compound  system  functional  remark  C_Q(¹⁷O) [MHz]
a-InGaZnO₄ (cooling rate 3 K/ps)  O atom (bonded to 1 In, 1 Ga and 1 Zn; to 2 In, 1 Ga and 1 Zn without the defect; 2.92 Å from the defect) at an O vacancy (charge +2; the missing O was bonded to 1 In, 1 Ga and 1 Zn; nearest metals Zn at 2.3 Å, Zn at 2.8 Å, Ga at 3.0 Å, Ga at 3.0 Å and In at 3.2 Å)  HSE06 on r2SCAN geometries  such values missed their lab check; a learned potential made the glass  5.82